Simulation summary

When Mo substituting for Pt in L11 PtCu [R-3m] (1 in 16) is calculated with r2SCAN+SOC, the density of states within about 0.4 eV of the Fermi level is 0.535 states/eV per atom.
We ran rev-vdW-DF2 on an iron dopant on a cobalt site (Fe_Co) in magnesium lanthanum cobalt carbide MgLa2CoC [P4/mmm] (substituted fraction x = 1/6) and found that its density of states within about 0.4 eV of the Fermi level is 0.699 states/eV per atom.